First-principles data

At the r2SCAN+rVV10 level, a (101)-oriented monoclinic N2O4 surface shows a surface energy σ of 0.1 J/m².
According to r2SCAN+rVV10, a (0001)-oriented Ho2CF2 surface in P-3m1 has a surface energy σ of 0.6 J/m².
According to r2SCAN+rVV10, a (010)-oriented Mn3Pd7 surface in C2/m has a surface energy σ of 2.0 J/m².
At the r2SCAN meta-GGA level, a (110)-oriented ordered Cu3Ta0.5Nb0.5S4 surface in P-4m2 shows a surface energy σ of 0.5 J/m².
According to r2SCAN meta-GGA, a (221)-oriented Sc3GaO surface in Pm-3m (remark: perhaps lowered by a distortion) has a surface energy σ of 1.4 J/m².
According to r2SCAN meta-GGA, the (11-1) surface of Y6IrS5 in C2/m has a surface energy σ of 0.9 J/m².
According to r2SCAN meta-GGA, a (11-24)-oriented YZrB4 surface in P6/mmm has a surface energy σ of 2.6 J/m².
According to r2SCAN meta-GGA, a (331)-oriented Rh2CoAl surface in Fm-3m has a surface energy σ of 2.3 J/m².
At the r2SCAN+rVV10 level, the (111) surface of Cs3PdF5 in P4/mbm shows a surface energy σ of 0.4 J/m².
According to r2SCAN meta-GGA, a (001)-oriented Sr2CaSn2N2 surface in P21/m (remark: perhaps lowered by a distortion) has a surface energy σ of 0.6 J/m².
At the r2SCAN+rVV10 level, a (122)-oriented Li3CuS2 surface in Ibam shows a surface energy σ of 0.7 J/m².
At the r2SCAN+rVV10 level, the (10-17) surface of rhombohedral K2Sn2O3 in R-3m shows a surface energy σ of 0.6 J/m².
According to r2SCAN meta-GGA, a (100)-oriented ordered Mg0.5Hg0.5SiP2 surface in I-4 has a surface energy σ of 1.0 J/m².
At the r2SCAN meta-GGA level, a (110)-oriented CoNi7 surface in Fm-3m shows a surface energy σ of 2.6 J/m².
According to r2SCAN+rVV10, a (0001)-oriented BaZnSiO4 surface in P63 (remark: may be polar) has a surface energy σ of 1.2 J/m².
According to r2SCAN meta-GGA, a (031)-oriented Er3Pt surface in Pnma has a surface energy σ of 1.1 J/m².